Simulation summary

According to MS0, Ge substituting for Si in Ta2RuSi2 (C2/m) (1 in 12) (remark: doubtful: it includes the strain energy of another functional's geometry) has a ΔE_sub of 0.5 eV.
At the r²SCAN level, Cu4Al (P21/m) shows an electronic DOS in a window of about ±0.2 eV centered on the Fermi energy of 0.284 states/eV per atom.
According to HSE12s, a neutral Ga vacancy (site 4 of 4) in Ga4Al3AsSb6 (P1) (42-atom cell) (remark: doubtful: a hybrid seldom loses a moment, so this one has probably kept a false state from its start) has a theoretical gap between the highest occupied and lowest unoccupied levels of 0.000 eV, a total magnetic moment per cell of 0.000 Bohr magnetons and a maximum site-projected spin moment of 0.006 Bohr magnetons.
At the r²SCAN level, orthorhombic Sc8C4Sb2AsP (Imm2) shows a theoretical bandgap of 0.0 eV.